{"compound": "amorphous phase of In-Ga-Zn-O with 1:1:4 cation stoichiometry", "system": "Ga atom (neighbours O at 1.79, 1.83, 1.87 and 1.91 Å; nearest metal Ga at 3.05 Å), defect-free, quenched sample 2", "method": "DFT-r2SCAN", "remark": "not checked against measurements; a learned potential made the glass", "initial-state Ga 1s binding-energy shift (relative to its element's mean in the defect-free film) [eV]": 0.20}
{"compound": "CoSi2", "space_group": "Fm-3m", "system": "free-standing 0.82 nm thick (111) film, 8 atomic layers, both faces Si-terminated and cut 1.53 Å above the next Si layer", "method": "PBEsol on rescaled r2SCAN geometries", "remark": "this method missed its lab check on elements' work functions", "work function [eV]": 5.67}
{"compound": "gas-phase dissociation YH(OEt)2 → YH(OEt) + OEt", "method": "PBE0-D3(BJ)//ωB97X-D3(BJ)", "remark": "not checked against measurements; a structure keeps a stray imaginary mode", "bond dissociation energy at 0 K [eV]": 4.66}
{"compound": "capacitor at V = 0 (film: wurtzite GaN (0001), both electrodes: TaC (111) with C termination)", "system": "8 cation planes thick, rock-salt TaC strained to fit the film, single domain, planes counted from the interface that the polarization points away from", "method": "r2SCAN+rVV10", "remark": "not checked against measurements; an interface reacted", "density of states at the Fermi level in cation plane 7 [per eV per cation]": 0.0012, "density of states at the Fermi level in cation plane 8 [per eV per cation]": 0.0093}
{"compound": "S-for-Rh substitution at the Σ5 (310)[001] symmetric tilt grain boundary in RhAl of CsCl type", "system": "one solute atom per 0.84 nm²", "method": "DFT-r2SCAN", "remark": "not checked against measurements", "segregation energy from a substitutional site in bulk RhAl (negative if bound) (most stable site) [eV]": -2.21}
{"compound": "amorphous In-Ga-Zn oxide (In:Ga:Zn = 4:1:1)", "system": "O atom (bonded to 3 In and 1 Ga; 2.57 Å from the defect) at an O vacancy holding two H (charge 0; as two H on metals; the missing O was bonded to 4 In; nearest metals In at 2.2 Å, In at 2.2 Å, In at 2.2 Å, In at 2.3 Å and In at 3.7 Å)", "method": "DFT-r2SCAN", "remark": "such values missed their lab check; a learned potential made the glass; includes a lasting rearrangement of the glass", "quadrupole coupling C_Q of ¹⁷O [MHz]": -2.38, "field-gradient asymmetry η": 0.27}
{"compound": "bare Rh(111)", "system": "surface Rh atom (bonded to H and 9 Rh, and to C of the adsorbate; 0.1 Å above the adsorbate-free surface's top heavy atom) beside reacted ZnEt2 (split into C2H5Zn (on Rh) and C2H5 (on Rh)), coverage 1.01 per nm²", "method": "RPBE ΔSCF on r2SCAN+rVV10 geometries", "remark": "its lab check passed, but had no case like this; other products may be lower", "core-level Rh 3d5/2 binding energy (from the Fermi level, calibrated to one measured line) [eV]": 306.99, "core-level Rh 3d5/2 binding-energy shift (relative to the substrate's own line) [eV]": -0.23}
{"compound": "Si(100)-(2×1), with one H on each dimer atom", "system": "reaction Si-H* + ZrCp(NMe2)3 → Si-Zr(C5H5)(NMe2)2* + HNMe2 (ligand exchange on a hydrogen-ended surface), 1.18 nm² cell", "method": "RPBE//r2SCAN+rVV10", "remark": "not checked against measurements; a lower path may exist", "activation barrier (from the adsorbed state) [eV]": 0.73, "transition-state energy (relative to the separated reactants) [eV]": 1.24, "reverse barrier (from the adsorbed products) [eV]": -0.10, "overall barrier (largest rise from any state to a later one, desorption included) [eV]": 1.34}
{"compound": "the reaction RuOF* → RuO* + F* on Ru(0001) precovered with 23.6 B per nm²", "system": "1.02 nm² cell", "method": "harmonic transition-state theory on r2SCAN+rVV10//rev-vdW-DF2", "remark": "the same calculation in rev-vdW-DF2 missed its lab check on clean surfaces' barriers; a pose with a barely broken bond is lower; an adsorbed state may be short-lived; the layer has a lower arrangement that the search missed; the surface itself rearranges; the search may have missed a lower arrangement of the layer; only an estimate, as no saddle converged", "log10 of the forward rate constant in s⁻¹ (200 °C)": 11.4, "log10 of the forward rate constant in s⁻¹ (300 °C)": 11.6, "log10 of the forward rate constant in s⁻¹ (400 °C)": 11.8}
{"compound": "amorphous Si3N4", "system": "one Ar atom, at one cell's bottleneck, in a ring of 5 Si and 5 N atoms, centred 2.03 Å from the nearest atom of the undisturbed glass, closest contact Ar to Si 2.40 Å", "method": "transition-state theory on r2SCAN+rVV10", "remark": "not checked against measurements; a learned potential made the glass; bonds of the glass change; uncertain by an order of magnitude or more; a real film may be far more permeable", "log10 of the permeability in mol/(m s Pa) (that cell's, dilute gas, 25 °C)": -129.3, "log10 of the permeability in mol/(m s Pa) (that cell's, dilute gas, 200 °C)": -86.9, "log10 of the permeability in mol/(m s Pa) (that cell's, dilute gas, 400 °C)": -65.4, "log10 of the permeability in mol/(m s Pa) (that cell's, dilute gas, 900 °C)": -43.7}
{"compound": "scandium-doped wurtzite GaN (50% of cation sites) with dopants filling consecutive basal planes in turn", "system": "stress-free, Ga24Sc24N48 cell", "method": "DFT (LDA)", "lattice constant a [Å]": 3.302, "lattice constant c [Å]": 5.256}
{"compound": "NiSi(010) (bare, space group Pnma, shortest axis b)", "system": "reaction BuSH → C4H9S* + H* (by C-H scission; BuSH = butanethiol), 1.13 nm² cell", "method": "RPBE//r2SCAN+rVV10", "remark": "r2SCAN+rVV10 missed its lab check on barriers; the slab has a lower form", "activation barrier (from the adsorbed state) [eV]": 1.36, "transition-state energy (relative to the separated reactants) [eV]": 1.24}
{"compound": "m-ZrO2 (space group P21/c) with substitutional Al at 3.12% and Sc at 3.12% of cation sites plus charge-compensating vacancies at 1.56% of O sites", "system": "stress-free, one quasi-random Zr30AlScO63 cell", "method": "DFT-PBEsol", "remark": "not checked against measurements", "calculated band gap (counting any defect levels) [eV]": 3.61}
{"compound": "monoclinic ZrO2", "space_group": "P21/c", "system": "interstitial H next to interstitial H, charge 0, atom: O with 3 Zr at 2.04 to 2.19 Å, 1.9 Å from the defect", "method": "r2SCAN ΔSCF", "remark": "such values missed their lab check", "core-level O 1s binding-energy shift (relative to the same site in the perfect crystal) [eV]": -0.13, "core-level O 1s binding-energy shift (relative to the mean over O's sites in the perfect crystal) [eV]": -0.36, "initial-state part of the O 1s shift (relative to the same site in the perfect crystal) [eV]": -0.08, "final-state (screening) part of the O 1s shift (relative to the same site in the perfect crystal) [eV]": -0.05}
{"compound": "reaction Si2H6* → 2 SiH3* on Si-terminated C54-TiSi2(111) precovered with 8.8 Si per nm²", "system": "1.36 nm² cell", "method": "r2SCAN+rVV10//rev-vdW-DF2", "remark": "not checked against measurements", "reaction energy (each species adsorbed separately) [eV]": -1.05}
{"compound": "pseudomorphic tungsten on rhodium (110)", "system": "3 monolayers", "method": "r2SCAN+rVV10", "remark": "the slab's magnetism may be an artefact", "work function [eV]": 4.43, "shortest distance from the first layer to substrate Rh [Å]": 2.62, "Bader charge per atom of the first layer [e]": 0.59, "magnitude of the top layer's Hirshfeld spin moment per atom [μB]": 0.01, "top layer's d-band centre relative to the Fermi level [eV]": 0.05}
{"compound": "free-standing rhombohedral (R3) HfO2(111) slab with 5 cation layers", "system": "indexed on a 5.1 × 5.1 × 5.1 Å cell, with 4 H2O taken up on each face per 44 Å² cell, faces named by its polarization as cut", "method": "r2SCAN+rVV10", "remark": "not checked against measurements; the film left that phase as it relaxed, and what it became depends on the search", "mean cation Bader charge in cation layer 1 (counted from the polarization's positive face) [e]": 2.66, "mean cation Bader charge in cation layer 2 (counted from the polarization's positive face) [e]": 2.66, "mean cation Bader charge in cation layer 3 (counted from the polarization's positive face) [e]": 2.66, "mean cation Bader charge in cation layer 4 (counted from the polarization's positive face) [e]": 2.66, "mean cation Bader charge in cation layer 5 (counted from the polarization's positive face) [e]": 2.66}
{"compound": "amorphous In-Zn mixed oxide with a molar In-to-Zn ratio of 5:1", "system": "In atom (bonded to 5 O at 2.07 to 2.23 Å), defect-free, quenched sample 2", "method": "HSE06 on r2SCAN geometries", "remark": "such values missed their lab check, which had only other elements; a learned potential made the glass", "quadrupole coupling C_Q of ¹¹⁵In [MHz]": 152}
{"compound": "zinc-blende GaP", "space_group": "F-43m", "system": "O on P's site, charge 0, spin 1/2, about C3v symmetry", "method": "PBEsol on HSE06 geometries", "net spin on all the Ga atoms [electrons]": 0.57, "net spin on all the O atoms [electrons]": 0.10, "net spin on all the P atoms [electrons]": 0.33}
{"compound": "regular-density glassy SiO2 (structure created by bond switching)", "system": "one NH3 molecule, at one cell's lowest site, centred 2.11 Å from the nearest atom of the undisturbed glass, closest contact N to Si 1.90 Å", "method": "r2SCAN+rVV10", "remark": "not checked against measurements; the glass is a bond-switching model", "solution energy (from the free gas, negative if bound) [eV]": -0.95, "zero-point correction to the solution energy [eV]": 0.18}
{"compound": "reactant complex of the gas-phase reaction Zr(N(CH3)2)4 + cyclo[NHSiH2NHSiH2] → Zr(NHSiH2NHSiH2N(CH3)2)(N(CH3)2)3", "system": "singlet; second reactant: a molecular model of a silazane ring of two Si; surface modeled: silicon nitride", "method": "ωB97M-V//ωB97X-D3(BJ)", "remark": "not checked against measurements; a structure keeps a stray imaginary mode", "enthalpy at 298 K relative to the separated reactants [kJ/mol]": -66.2}
{"compound": "gaseous NBr3", "system": "name: nitrogen tribromide", "method": "ωB97X-D3(BJ)", "N-Br distance (center to ligand) [Å]": 1.888, "Br-N-Br angle [degrees]": 109}
{"compound": "amorphous In-Ga mixed oxide with a molar In-to-Ga ratio of 2:1", "system": "In atom (neighbours O at 2.09, 2.13, 2.15 and 2.15 Å; H at 1.83 Å; nearest metal Ga at 3.25 Å; 1.83 Å from the defect) at an O vacancy holding one H (charge +1; as H on metal; the missing O was bonded to 2 In and 1 Ga; nearest metals Ga at 1.9 Å, In at 2.0 Å, In at 2.1 Å, Ga at 3.4 Å and In at 3.6 Å)", "method": "LAK on r2SCAN geometries", "remark": "such values missed their lab check, which had only other elements; a learned potential made the glass", "quadrupole coupling C_Q of ¹¹⁵In [MHz]": 287, "field-gradient asymmetry η": 0.12}
{"compound": "low-density a-InGaZnO4 model with ρ = 4.75 g·cm⁻³", "system": "In atom (bonded to 5 O at 2.05 to 2.39 Å), defect-free, quenched sample 7", "method": "LAK on r2SCAN geometries", "remark": "such values missed their lab check, which had only other elements; a learned potential made the glass", "quadrupole coupling C_Q of ¹¹⁵In [MHz]": -160}